Simulation summary

ScSbSe3 (space group R3m) was studied in PBE+D3(BJ), where its arithmetic mean of the Voigt and Reuss shear moduli equals 25.31 GPa, its Hill-averaged Young's modulus equals 62.84 GPa, its c11 equals 90.86 GPa, its c12 equals 26.52 GPa and its c13 equals 20.13 GPa.
WTa5Cr2N8 (space group C2/m) (spin-polarized, FM) was studied in GGA-PBEsol, where its heat of formation equals -0.90 eV per atom.
Within GGA-PBEsol, K3NbO8 (space group I-42m) ((110) biaxial strain, ε = +1%) (remark: doubtful) is found to have a directionally averaged hole effective mass (harmonic mean) of 3.600 m_e.
Zn5S4Se (space group R3m) was studied in PET-OMat-S (machine-learned potential), where its compression modulus equals 67 GPa.
MgCuPCl (space group I-4m2) was studied in GGA-PBE, where its calculated energy gap equals 0.00 eV.
Pb3Cu3Sb2WO14 (space group P321) was studied in GGA-PBE, where its V/N equals 15.6 Å³ per atom.
Within SCAN, NbMo3 (space group Cmmm) (+2% uniaxial strain along [010], other dimensions held) is found to have a N(E) within ~0.2 eV of E_F of 0.478 states/eV per atom and a mean carrier speed at the Fermi energy of 7.352 10⁵ m/s.
Within PET-OMat-S (machine-learned potential), TaNbRu5Rh (space group Pmm2) is found to have a heat of formation of -0.21 eV per atom.